Task: estimate the r²SCAN+rVV10 on rescaled rev-vdW-DF2 geometries result for a substitutional Ta impurity at a lattice site 2.1 Å beneath the (110) surface of Mo (remark: the same calculation in rev-vdW-DF2 missed its lab check on pure metals).
Answer: substitution energy of Ta for Mo relative to bulk Ta and bulk Mo -0.55 eV and energy of segregation from the corresponding site 4.4 Å deep to this site (negative if favorable) 0.03 eV